Computed values

Crystal  Space group  System  Method  Remark  Result  measured
BaNiGe  Cmce  -  MACE-MPA-0 (machine-learned potential)  -  shear modulus (VRH average) 21.26 GPa; VRH-averaged elastic modulus E 56.17 GPa; VRH Poisson's ratio 0.321; longitudinal wave velocity of the polycrystalline aggregate 3.735 km/s; transverse sound velocity vt of the polycrystalline aggregate 1.917 km/s; θD from the mean sound velocity 216.6 K  -
Nb4Pd5  I4/mmm  neutral Pd vacancy (next to 4 Nb and 8 Pd), 27-atom cell  DFT-r2SCAN  -  average outward displacement of the defect's nearest neighbors -0.040 angstrom; largest host-atom relaxation distance 0.052 angstrom  -
rhombohedral Y8GaGe3Te4  R-3m  point defect Si_Ge, substituted fraction x = 1/6  DFT-r2SCAN  -  substitution energy 0.5 eV  -
BaZrO3  I4/mcm  Au substituting for Zr, 1 in 8  DFT-r2SCAN  doubtful  total spin moment ms of the cell 0.111 μ_B; largest local magnetic moment (spin contribution) 0.052 μ_B  -
MgCu2SiS2TeSe  Cm  -  LAK  doubtful: it includes the strain energy of another functional's geometry  formation enthalpy -0.7 eV/atom  -
orthorhombic HfPtSi  Pnma  point defect Zr_Hf, substituted fraction x = 1/8  DFT-r2SCAN  -  lattice parameter a 6.579 angstrom; lattice parameter b 3.884 angstrom; length of lattice vector c 7.533 angstrom; average of the 15 shortest interatomic distances from the doping site 3.043 angstrom; lattice volume change on a per-atom basis 0.278 %  -
tetragonal SrPd2P4  I4/mmm  -  DFT-HSE06  -  formation enthalpy -0.7 eV/atom  -
Au3In4  C2/m  neutral Au interstitial, 28-atom cell, Au-rich  DFT-PBEsol  -  formation enthalpy 0.3 eV  -
InGaPAs  Pmm2  (010) surface, 14.2 Å film  DFT-HSE06  -  surface energy γ 0.6 J/m²  -
tetragonal Ti2Co2Pd  P4/mbm  (101)-oriented surface, t_film = 5.3 Å  DFT-r2SCAN  -  surface energy γ 2.3 J/m²  -
tetragonal MgZr2Pd9  P4/mmm  neutral point defect Mg_Pd (site 2 of 4), calculated in a cell of 24 atoms  DFT-HSE06  -  density of states within about 0.4 eV of the Fermi energy 0.159 states/eV per atom  -
monoclinic SnSi3C2Ge2  Pm  point defect Bi_Sn (site 1 of 2), substituted fraction x = 1/4  BEEF-vdW  doubtful: it includes the strain energy of another functional's geometry  substitution energy 1.5 eV  -
SnS  P212121  (001) surface, 8.3 Å film  WC  -  CBM depth below vacuum 3.8 eV  SnS (Pnma): electron affinity 3.65 eV (single crystal, 300 K, XPS and IPES)
monoclinic Co2Ni3Cu2  Cm  -  PBEsol+DMFT  -  largest local d moment surviving at long times in the paramagnet 1.053 μ_B; largest instantaneous d-shell moment m_inst 1.673 μ_B; quasi-particle mass in units of the bare band mass 2.500  -
rhombohedral KNa2YBr6  R3  -  SCAN  doubtful: it includes the strain energy of another functional's geometry  formation enthalpy -2.1 eV/atom  -
trigonal GaAlTeSe  P3m1  neutral point defect v_Se (site 1 of 4), 48-site supercell, all Δμ = 0 relative to the elemental phases  DFT (LDA)  doubtful: it includes the strain energy of another functional's geometry  formation enthalpy 3.2 eV  -